Calculated properties

## amorphous In2O3, O atom (of a hydroxyl; neighbours In at 2.20 Å (which has 5 O), In at 2.21 Å (5 O), In at 2.62 Å (6 O); H at 0.995 Å; 1.0 Å from the defect) at interstitial H (charge +1; as a hydroxyl; nearest metals In at 2.6 Å, In at 2.7 Å, In at 2.8 Å, In at 2.9 Å and In at 3.1 Å)
r2SCAN results
remark: such values missed their lab check; a learned potential made the glass
¹⁷O C_Q: 4.98 MHz
asymmetry η<sub>Q</sub> of the quadrupole coupling tensor: 0.73

## bare Ru(0001), N atom (in C2H5N; bonded to 2 C, and to 2 Ru of the surface) of the adsorbed product of the step NMe2* → MeN=CH2* + H* (earlier: NMe2 is adsorbed alone), coverage 0.99 per nm²
PBEsol ΔSCF on r2SCAN+rVV10 geometries results
remark: its lab check passed, but had no case like this; the product may have lower forms
N 1s core-level binding energy (CLBE, Fermi-level reference, aligned to one measured peak): 398.36 eV

## TaCoSi (Pnma), r2SCAN structure, axes b < a < c
PBEsol results
v<sub>F</sub> (Fermi-surface average): 2.25 ×10⁵ m/s

## In-Ga-Zn oxide (amorphous, 1:3:2 metal atomic ratio), O atom (bonded to 2 Ga and 1 Zn; 3.73 Å from the defect) at an O vacancy holding one H (charge -1; as H on metal; the missing O was bonded to 1 Ga and 3 Zn; nearest metals Ga at 1.6 Å, Zn at 1.6 Å, Ga at 2.0 Å, Ga at 3.2 Å and Ga at 3.3 Å)
r2SCAN results
remark: not checked against measurements; a learned potential made the glass; it may ionize in a larger cell; metals trap two of the electrons, and in HSE06 such forms are almost never as stable as charge +1; without the cell's charged background, about 0.2 eV higher per unit of positive charge; with the core hole its sign may differ
O 1s BE shift (initial state only) vs. mean O BE of the defect-free film: 0.21 eV
initial-state O 1s core-level binding energy shift relative to the same atom in the defect-free structure: -0.15 eV

## Si(110) capped by a monolayer of H, one on each topmost Si, simulation cell with a 1.25 nm² cross-section parallel to the surface
HSE06//r2SCAN+rVV10 results
vacuum-referenced VBM of the slab's upper half: -5.05 eV
conduction band minimum of the slab's upper half relative to vacuum: -3.40 eV

## a-SiO<sub>2</sub> at a surface coverage of 4.1 OH/nm², reaction O-H* + SiHCl3 → O-SiCl3* + H2 (first ligand exchange), calculated in a cell of 1.45 square nanometers
transition-state theory on HSE06-D3(BJ)//r2SCAN+rVV10 with a CCSD(T) cluster correction results
remark: r2SCAN+rVV10 missed its lab check on barriers; one patch of a glass that a learned potential made
base-10 log of the elementary-step rate constant, in s⁻¹, from the adsorbed initial state at 300 °C: -1.1
base-10 log of the elementary-step rate constant, in s⁻¹, from the adsorbed initial state at 400 °C: 0.8

## D022 tantalum trialuminide, TiAl3 prototype, Pearson symbol tI8
LAK results
remark: not checked against measurements
ρ₀λ product along a (constant mean free path approximation): 60.6 ×10⁻¹⁶ Ω m²
c-axis ρ₀λ figure of merit in the constant-mean-free-path approximation: 44.4 ×10⁻¹⁶ Ω m²
direction-averaged ρ₀λ product (constant mean free path approximation): 54.0 ×10⁻¹⁶ Ω m²

## the gas-phase dissociative ionization e⁻ + NiCl2(NCMe) → NiCl2⁺ + MeCN + 2 e⁻, NCMe: acetonitrile
ωB97M-V//ωB97X-D3(BJ) results
remark: not checked against measurements; a ground state's spin is unsure; spin-contaminated
thermodynamic threshold (T = 0 K): 12.29 eV

## In-Ga-Zn oxide (amorphous, 5:1:3 metal atomic ratio), In atom (bonded to 5 O; 3.22 Å from the defect) at an O vacancy holding two H (charge +2; as one H on metal and a hydroxyl; the missing O was bonded to 3 In and 1 Zn; nearest metals In at 2.1 Å, In at 2.1 Å, In at 2.6 Å, Zn at 2.7 Å and In at 3.6 Å)
HSE06 on r2SCAN geometries results
remark: such values missed their lab check, which had only other elements; a learned potential made the glass; includes a lasting rearrangement of the glass
quadrupole coupling constant C_Q of ¹¹⁵In: 361 MHz

## CNH* → NH* + C* on Al/Sc-terminated Al<sub>3</sub>Sc(111)
optB88-vdW//rev-vdW-DF2 results
remark: the same calculation in rev-vdW-DF2 missed its lab check
transition-state energy relative to the adsorbed reactant: 0.28 eV

## gas-phase reaction BiCl2(SH) → BiCl2 + SH
a collision-limit estimate on PBE0-D3(BJ) results
remark: not checked against measurements
log10 k<sub>∞</sub> (s⁻¹), upper bound, 200 °C: -7.7
log10 k<sub>∞</sub> (s⁻¹), upper bound, 300 °C: -3.3
log10 k<sub>∞</sub> (s⁻¹), upper bound, 400 °C: -0.3

## loss of one I atom from adsorbed CH<sub>3</sub>I to the N/Ti-terminated TiN(100) surface, leaving CH<sub>3</sub>* and I*
rev-vdW-DF2 results
length of the breaking C-I bond in the transition state: 2.72 Å
magnitude of the imaginary vibrational wavenumber at the saddle point, slab kept rigid: 298 cm-1
net Bader charge of the adsorbate at the transition state: -0.54 e
ZPE correction to E<sub>a</sub>,fwd: -0.08 eV

## reaction 10 NiAl(s) + [Al(N(CH3)2)3]2(g) → 2 Ni5Al3(s) + 6 AlN(s) + 3 C(s) + 9 CH4(g)
rev-vdW-DF2 results
remark: this method missed its lab check, putting depositions too far uphill
electronic energy of reaction: -14.63 eV
Δ<sub>r</sub>G at 200 °C, p<sub>i</sub> = 1 bar for every gas: -19.82 eV
Δ<sub>r</sub>G at 300 °C, p<sub>i</sub> = 1 bar for every gas: -20.74 eV
Δ<sub>r</sub>G at 400 °C, p<sub>i</sub> = 1 bar for every gas: -21.63 eV

## F-loss channel forming RhCl2⁻ in DEA to gaseous RhFCl2
PBE0-D3(BJ)//ωB97X-D3(BJ) results
remark: not checked against measurements
thermodynamic threshold (T = 0 K): -0.33 eV

## elementary step MoO<sub>2</sub>(C<sub>2</sub>H<sub>5</sub>)I* + * → MoO<sub>2</sub>I* + C<sub>2</sub>H<sub>5</sub>* on Mo(110)
harmonic transition-state theory on RPBE//rev-vdW-DF2 results
remark: a bond is so stretched that an adsorbate may be little more than its pieces
log10 of the reverse rate coefficient in s⁻¹ per surface site at 300 °C, for unit coverages of the reacting species: 5.2

## glassy Nb<sub>2</sub>O<sub>5</sub>, one Ar atom, diffusion bottleneck of a single cell, in an Nb6O6 ring, centered 1.82 Å from the closest atom of the guest-free glass, closest contact d(Ar–O) = 2.63 Å
r2SCAN+rVV10 results
remark: a learned potential made the glass; bonds of the glass change; the top is approximate, as no saddle converged
length of the activated jump: 5.3 Å
max. net displacement of a matrix atom in the diffusion jump: 0.5 Å
diffusion barrier of that individual hop from its less stable site, with coarser settings: 1.47 eV
energy barrier for that single jump from its lower-energy side at coarser settings: 1.72 eV

## a-In-Ga-O (cation ratio In:Ga = 1:1), O atom (bonded to 3 In and 1 Ga at 1.96 to 2.21 Å), undefected host, quenched structure no. 3
LAK on r2SCAN geometries results
remark: such values missed their lab check; a learned potential made the glass
¹⁷O C_Q: 2.92 MHz

## aqueous-phase hydrolysis by H2O of the Si–N bond of the SiO_xN_y model cluster Si(NHSiH<sub>3</sub>)(OSiH<sub>3</sub>)(OH)-NHSiH<sub>3</sub>, extra explicit H2O: 3, medium: pure water, mechanism: associative
ωB97M-V/C-PCM//B3LYP-D4 results
remark: this method missed its lab check; ωB97M-V's Si-N barriers are far below those from measured etch rates
activation free energy at 25 °C (largest rise from the reactants or any earlier minimum): 94.4 kJ mol⁻¹
log10 of the Eyring rate constant per bond (s⁻¹) in pure water at 25 °C: -3.7

## m-phase Hf<sub>0.5</sub>Zr<sub>0.5</sub>O<sub>2</sub> (P21/c), Sc dopant at 6.25% of cation sites, O vacancies at 1.56% (charge-compensating) and 3.12% (uncompensated) of O sites, fully relaxed Hf<sub>15</sub>Zr<sub>15</sub>Sc<sub>2</sub>O<sub>61</sub> supercell, one special quasi-random structure
PBEsol results
remark: not checked against measurements
energy relative to the polar orthorhombic Pca2_1 phase: -41.6 meV per formula unit

## SiBr on Si-terminated h-MoSi<sub>2</sub>(10-11)
RPBE//rev-vdW-DF2 results
remark: the same calculation in rev-vdW-DF2 missed its lab check
ΔE<sub>f</sub> (vs. SiH<sub>4</sub>(g), HBr(g), H<sub>2</sub>(g)): -1.27 eV

## an isolated pair of neutral C and Re atoms, lowest electronic state found, head-on collision, by centre-of-mass energy
scalar-relativistic Hartree-Fock results
remark: not checked against measurements
minimum interatomic separation R<sub>min</sub> in a collision at 300 eV: 0.643 Å
minimum interatomic separation R<sub>min</sub> in a collision at 1000 eV: 0.4412 Å
minimum interatomic separation R<sub>min</sub> in a collision at 3000 eV: 0.2933 Å

## the reaction Rh(CH2CHCH2)* + O* → Rh(CH2CHCH)* + OH* on Rh(211)
harmonic transition-state theory on r2SCAN+rVV10//rev-vdW-DF2 results
remark: the same calculation in rev-vdW-DF2 missed its lab check on barriers; the slab's lower magnetic state isn't used
log₁₀(k<sub>1</sub>/s⁻¹), forward step, per site with θ = 1 for each adsorbed reactant, T = 200 °C: -0.5
log₁₀(k<sub>1</sub>/s⁻¹), forward step, per site with θ = 1 for each adsorbed reactant, T = 300 °C: 1.8
log₁₀(k<sub>1</sub>/s⁻¹), forward step, per site with θ = 1 for each adsorbed reactant, T = 400 °C: 3.4
log10 of the reverse rate coefficient in s⁻¹ per surface site at 300 °C, for unit coverages of the reacting species: 0.0

## substrate-free film of 10 cation layers cut parallel to (11-20) from a wurtzite-type ZnO crystal (P63mc), F substituted for O at 2 F per O, 1 O replaced per 29 Å² on each face
LDA on r2SCAN+rVV10 geometries results
remark: not checked against measurements
γ<sub>surf</sub> (mean of both faces, relative to the crystal and free HF and H2O at 0 K): 0.64 J/m2
energy relative to the bulk wurtzite (P63mc) phase and free HF and H2O at 0 K: 116.0 meV per cation
ΔE<sub>rxn</sub> per O exchanged for 2 F (clean-slab reference, HF consumed, H<sub>2</sub>O formed, negative if favored): -1.054 eV
abs. face-to-face vacuum-level offset: 0.01 eV

## gaseous Si(nPr)(OMe)3
PBE0-D3(BJ) results
molecular dipole moment: 0.99 D
HOMO eigenvalue: -7.83 eV
calculated energy difference between the LUMO and the HOMO: 7.65 eV
ZPE: 585.2 kJ mol⁻¹
S°(298 K): 517 J/(mol K)
harmonic wavenumber of the strongest infrared band: 1147 cm-1